Computed values

At the r2SCAN ΔSCF on r2SCAN+rVV10 geometries level, an F atom (bonded to Si of the surface) of adsorbed atomic F on amorphous SiO2 with 4.1 Si-CH3 per nm² (coverage 0.69 per nm²) (remark: its lab check passed, but had no case like this; one small patch, and a learned potential made the glass; at best metastable, as a reacted form is lower) shows a F 1s core-level binding energy (CLBE, from the surface's pre-adsorption vacuum level, aligned to one measured peak) of 690.73 eV.

At the LAK on r2SCAN geometries level, an O atom (bonded to 2 In and 2 Zn; 2.95 Å from the defect) at an O vacancy holding one H (charge +1; as H on metal; the missing O was bonded to 1 In and 2 Zn; nearest metals Zn at 1.7 Å, Zn at 1.9 Å, In at 2.2 Å, Zn at 3.3 Å and Zn at 3.5 Å) in amorphous InZnO_x (In/Zn = 1/1) (remark: such values missed their lab check; a learned potential made the glass) shows a C_Q(¹⁷O) of -1.39 MHz.

At the HISS level, a Ga-site vacancy with H added, near the interface of Al2SiO5 on GaN(0001) (3.5 Å into the GaN from interface 1, the Ga face, (0001), of GaN against Al2SiO5) (remark: one site in one model; shallow levels aren't counted; the defect moves or rebonds away from this site; includes a wider rearrangement of the stack; a more oxidized form may be more stable) shows an equilibrium charge state with E_F = E_VBM of GaN of 4 e and an equilibrium charge state with E_F at the conduction band edge of GaN of -2 e.

At the PBEsol ΔSCF on r2SCAN+rVV10 geometries level, an O atom (bonded to 2 H, and to In of the surface) of intact adsorbed H2O on bare InP(110) (coverage 0.68 per nm²) (remark: not checked against measurements) shows an O 1s binding energy shift relative to O bonded to 2 H in gas-phase H2O of -1.77 eV.

According to LAK with a full core hole on r2SCAN geometries, an O atom (neighbours Ga at 1.83 Å (which has 4 O), Ga at 2.01 Å (5 O), In at 2.24 Å (5 O); 3.27 Å from the defect) at an O vacancy (charge 0; the missing O was bonded to 2 In and 2 Ga; nearest metals In at 2.0 Å, In at 2.0 Å, Ga at 2.1 Å, Ga at 2.5 Å and Ga at 3.1 Å) in amorphous InGaO_x (In/Ga = 1/5) (1 eV broadening, energy scale calibrated to ZnO's measured peak) (remark: such values missed their lab check; a learned potential made the glass) has an onset energy of the oxygen K-edge NEXAFS spectrum at the 0.25 Mb level of 531.65 eV, a centroid energy of the O K-edge absorption spectrum between 528 and 548 eV of 538.49 eV, a X-ray absorption peak energy E_p (O K edge, 1st of 2 peaks) of 534.2 eV and an energy of the 2nd of 2 peaks in the O K-edge XANES of 540.4 eV.

At the rev-vdW-DF2 level, N_ad on PtSi(011) (Si termination) (axes b < a < c, 1.3 N atoms/nm², most stable site) (remark: metastable, as a structure with a displaced host atom lies lower) shows a maximum host-atom displacement of 0.41 Å and a host-lattice strain energy of 0.44 eV.

At the transition-state theory on r2SCAN+rVV10 level, the ligand transfer F* + B(CH3)3 → CH3* + BF(CH3)2, which hands CH3 to a top Zr atom (originally bonded to 6 F) on (-111) surface of β-ZrF4 (1.80 nm² cell) (remark: this method missed its lab check on barriers; a lower path may exist; the products lie above the transition state) shows a log10 of the gas-surface reaction rate per open site in s⁻¹ at 1 Torr and 150 °C, gas phase as the initial state of -8.4, a log10 of the gas-surface reaction rate per open site in s⁻¹ at 1 Torr and 250 °C, gas phase as the initial state of -6.9, a log10 of the gas-surface reaction rate per open site in s⁻¹ at 1 Torr and 350 °C, gas phase as the initial state of -5.8, a log10(k/s⁻¹) from the adsorbed state at 150 °C of -0.9, a log10(k/s⁻¹) from the adsorbed state at 250 °C of 1.3 and a log10(k/s⁻¹) from the adsorbed state at 350 °C of 2.7.

According to r2SCAN+rVV10, a C atom (in C11H24N3Zr; bonded to 3 H and N; one of 6 alike) of reacted ZrCp(NMe2)3 (turned into C11H24N3Zr (with H from the slab, on O)) on amorphous Al2O3 surface at a coverage of 7.2 OH per nm² (coverage 0.45 per nm²) (remark: one small patch, and a learned potential made the glass; the surface is metastable, as it has a lower form; other products may be lower) has a minimum bond distance r_min(C–H) of 1.09 Å, a longest C–H bond of 1.10 Å, a carbon–nitrogen bond length of 1.47 Å and a z coordinate relative to the highest non-hydrogen atom of the slab without adsorbate of 0.5 Å.

According to binary-encounter-Bethe (BEB) theory on G0W0 levels//ωB97X-D3(BJ), gaseous GeH3(OH) (name: hydroxygermane) (remark: not checked against measurements) has an electron energy E_max at peak ionization cross section of 74 eV.

According to HSE06 ΔSCF on r2SCAN geometries, an In atom (neighbours O at 2.08, 2.09, 2.17, 2.20, 2.25 and 2.42 Å; nearest metal In at 3.07 Å; 2.6 Å from the defect) at interstitial H (charge +1; as a hydroxyl; nearest metals In at 2.5 Å, In at 2.6 Å, In at 2.7 Å, In at 2.8 Å and In at 2.9 Å) in amorphous In2O3 (a-In2O3) (remark: not checked against measurements; a learned potential made the glass; without the cell's charged background, about 0.2 eV higher per unit of positive charge) has an In 3d chemical shift in binding energy, referenced to the average of all In sites in the defect-free film of 0.29 eV.

According to HSE06 ΔSCF, an Al atom (bonded to 4 O at 1.72 to 1.87 Å; bonded to the added O; 3.8 Å into the amorphous Al2O3 from the interface) at interstitial O (charge 0; 2.3 Å into the amorphous Al2O3 from the interface) in a stack of amorphous Al2O3 on an amorphous InGaZnO4 substrate (remark: atoms' shifts narrowly missed their lab check; one small model of the interface; includes a wider rearrangement of the stack; atoms move off their sites; the frozen core made Al's shifts 12% off in test molecules) has a change in the same atom's Al 2p binding energy on introducing the defect of 0.84 eV.

According to r2SCAN+rVV10, a top Ga atom (originally bonded to 3 O) carrying 3 Cl and 2 PEt3 (the surface has 3 H on its O atoms) on pristine β-Ga2O3(010) (1.37 nm² cell) (remark: a state may be metastable; crowded by its periodic images; the surface is metastable, as it has a lower form) has a Bader charge of the Ga atom of 1.41 e, a combined Bader charge of the ligands of -1.21 e, an outward displacement of the Ga atom of 2.55 Å, a shortest Ga–surface bond length of 1.94 Å and a CN of Ga to the surface (remaining bonds, excluding ligands) of 1.

According to rev-vdW-DF2, the band of the rock of CH3 bonded to C (the highest in wavenumber of 4 such; one mode per cell) at the reacting site before the step O-AlMe(OiPr)* + H2O → O-Al(OH)(OiPr)* + CH4 (earlier: AlMe2(OiPr) monomer binds at O-H and loses Me as CH4) on OH-terminated amorphous InGaZnO4 (6.9 OH nm⁻²) (1.2 nm² cell) (remark: not checked against measurements; one small patch, and a learned potential made the glass) has an infrared intensity I_⊥ (per cell, field perpendicular to the surface plane) of 0.0 km/mol.

At the r2SCAN level, K_Ru in Ru [No. 194] shows a partial charge on potassium from Bader analysis of 0.49 e, a magnetic moment on the K atom of 0 μ_B, a relaxation volume ΔV_rel of 8.9 Å3 and a nearest K–Ru separation of 2.75 Å.

At the r2SCAN+rVV10 level, the reaction N-H* + Ti(OEt)4 → N-Ti(OEt)3* + EtOH (first ligand exchange) on β-Si3N4(0001) with 6.0 NH2 and 6.0 NH per nm² (1.50 nm² cell) shows an equilibrium length of the product's newly created Ti-N bond of 1.90 Å.

At the PBEsol on r2SCAN geometries level, Re diffusion by exchange with a vacancy in WC (tungsten carbide) [No. 187] (on W's site, paired with a vacancy of W) (remark: not checked against measurements; activation energies built on it missed their lab check) shows a migration energy along [001] of 4.22 eV, an upper bound on the 3D migration barrier of 4.74 eV and a maximum saddle-point energy of the dopant-moving jumps, with the lowest dopant–vacancy pair as zero of 3.69 eV.